First-principles data

r2SCAN with HSE06 band edges gives Na_{i} in Na2O2Pd (#71) (remark: further charges may be stable) a N_unpaired (q = +1) of 0.00 and a N_unpaired (q = 0) of 1.
r2SCAN+rVV10 predicts that a small electron polaron in Cu(C4H4N2)(SCN) (#4) has an EST of 0.25 eV, a trap level below the conduction band edge of 0.60 eV and a lattice distortion energy of 0.35 eV.